Computed values

Within PBEsol, tetragonal ordered CdSn0.5Si0.5P2 in I-4 is found to have a cell volume per atom of 22.9 Å^3/atom.
Within PBEsol, rhombohedral ordered Ga0.75Al0.25As0.5Sb0.5 in R3m (uniaxial strain ∥ [1-100]: -1%) is found to have an energy difference ΔE with respect to the unstrained lattice of 0.537 meV per atom and a σ (uniaxial, tension positive) of -0.722 GPa.
Within HSE06, monoclinic ordered Ta5Mo0.5W0.5 in C2/m is found to have a cell volume per atom of 17.6 Å^3/atom.
alpha-VIr in Cmmm (uniaxial strain ∥ [010]: -2.4%) was studied in PBEsol, where its DOS near EF (about ±0.2 eV) equals 0.688 states/eV per atom, its mean carrier speed at the Fermi energy equals 2.896 10⁵ m/s, its energy difference ΔE with respect to the unstrained lattice equals 6.974 meV per atom and its σ (uniaxial, tension positive) equals -6.883 GPa.
Within PBEsol, orthorhombic Zr2Fe2Al in Immm (uniaxial strain ∥ [100]: -3%) is found to have a cell volume per atom of 15.6 Å^3/atom.
trigonal Ir2Ni in P-3m1 (uniaxial strain ∥ [11-20]: +1%) was studied in HISS, where its DOS near EF (about ±0.2 eV) equals 0.430 states/eV per atom, its spin polarization near the Fermi level equals 14.20 %, its maximum local spin moment equals 1.376 μ_B, its energy difference ΔE with respect to the unstrained lattice equals 2.270 meV per atom and its σ (uniaxial, tension positive) equals 5.173 GPa.
Within PBEsol, hexagonal Al3NP2 in P63mc (at p = 7.5 GPa) (remark: without LO-TO splitting) is found to have a highest Γ-point phonon frequency of 750 cm⁻¹.
tetragonal CaPt2GaSi in I4mm was studied in PBEsol, where its (ρλ)_c equals 15.79 10⁻¹⁶ Ω m².
Within rigid-ion Morse (force field), tetragonal Ba4Ge3O10 in I4/mmm is found to have a lowest ω_opt(Γ) (< 0 if imaginary) of 62.17 cm⁻¹.
Within r²SCAN, Mg3Zn2O5 in R-3m (+1.6% biaxial strain in the (0001) plane) is found to have a Tr(κL)/3 at 300 K of 8.649 W m⁻¹ K⁻¹, a phonon thermal conductivity perpendicular to the c-axis at 300 K of 9.994 W m⁻¹ K⁻¹, a lattice thermal conductivity in the c direction at 300 K of 5.959 W m⁻¹ K⁻¹ and an orientation-averaged phonon thermal conductivity at 300 K for isotopically pure material of 8.846 W m⁻¹ K⁻¹.
orthorhombic ordered SrS0.25Se0.75 in Pmmm was studied in PET-MAD-S 1.6+D3(BJ) (machine-learned potential), where its E_f equals -2.47 eV/atom.
monoclinic Ba2Cu3AgO4 in C2/m was studied in PBEsol, where its E_f equals -1.32 eV/atom.
ErPtP in F-43m was studied in r²SCAN (remark: doubtful: the run may have ended in a false, metastable or unconverged electronic or spin state; without LO-TO splitting), where its highest Γ-point phonon frequency equals 177 cm⁻¹.
rhombohedral ordered SrS0.5Se0.5 in R3m was studied in r2SCAN-L, where its cell volume per atom equals 29.1 Å^3/atom.
orthorhombic LaIr2B2N in Fmmm was studied in r2SCAN-L, where its DOS near EF (about ±0.4 eV) equals 0.185 states/eV per atom.
rhombohedral Rb2ScInBr6 in R-3 was studied in r²SCAN, where its E_f equals -1.86 eV/atom.
Ag5Pt in Pmmm was studied in r²SCAN, where its E_f equals -0.01 eV/atom.
Y2CuZnBi2O2 in P-4m2 was studied in HSE06, where its E_f equals -1.72 eV/atom.
Within HSE06, rhombohedral ordered Sr0.5Ba0.5Br in R-3m is found to have a θD^el of 113.8 K.
Within PBEsol, ZrAgAu4 in F-43m (on the lattice of ZrAgCu4) is found to have a lowest ω_opt(Γ) (< 0 if imaginary) of -80.26 cm⁻¹.
Au4SiP in R-3m was studied in HSE06 (remark: without LO-TO splitting), where its highest Γ-point phonon frequency equals 280 cm⁻¹.
LaAgCuZn3 in Amm2 was studied in PBEsol, where its DOS near EF (about ±0.4 eV) equals 0.484 states/eV per atom.
orthorhombic IrB in Cmcm was studied in HSE06, where its cell volume per atom equals 10.2 Å^3/atom.
rhombohedral AgGeP in R3m was studied in SOGGA, where its bulk modulus equals 68 GPa.
Within SevenNet-l3i5 (machine-learned potential), orthorhombic Cs3H2F in Immm ((001) plane strained biaxially by +1.5%, remaining dimensions unchanged) is found to have an energy difference ΔE with respect to the unstrained lattice of 0.551 meV per atom and a mean biaxial stress (tension positive) of 0.171 GPa.
Within HSE06, orthorhombic ordered Cs0.75Rb0.25Br in Cmmm (uniaxial strain ∥ [001]: +2%) is found to have a theoretical E_gap of 5.41 eV.
Within MACE-MPA-0 (machine-learned potential), tetragonal ZrHfMo in I4mm is found to have a bulk modulus of 116 GPa.
orthorhombic TiIrCu in Cmcm (at p = 5 GPa) was studied in HSEsol, where its theoretical E_gap equals 0.00 eV.
Within HISS, tetragonal ZnSc2SnN4 in I-4 is found to have a cell volume per atom of 13.8 Å^3/atom.
Within PET-OMat-S (machine-learned potential), CrFePd8Au2 in Fmmm (remark: not the ground state) is found to have a bulk modulus of 134 GPa.
CuAu-ordered CuInS2 in P-4m2 was studied in WC, where its lowest ω_opt(Γ) (< 0 if imaginary) equals 63.52 cm⁻¹.
Experiment gives YNbO4 (I41/a) a density of 5.7 g/cm³ (fergusonite, tetragonal, natural mineral) and a = 5.16, c = 10.91 Å (scheelite). tetragonal YNbO4 in I41/a was studied in HSE06, where its density equals 5.526 g/cm^3, its mean nearest-neighbor separation equals 1.941 Å, its unit-cell parameter a equals 5.187 Å, its unit cell dimension c equals 10.98 Å and its average distance from the Y site to its 8 nearest neighbors equals 2.356 Å.